| compound | system | functional | lattice constant a [Å] | mean distance to the nearest neighbour [Å] | height between the outermost atoms [Å] | spacing of the two layers' centres [Å] |
|---|---|---|---|---|---|---|
| NbS2 | 2D slab, two layers, parallel, S over a deeper S | rVV10 | 3.411 | 2.505 | 9.026 | 5.928 |
| GaTe | 2D slab, two layers, turned 180°, Te over Ga | PBE+D3(BJ) | 4.073 | 2.561 | 13.38 | 8.368 |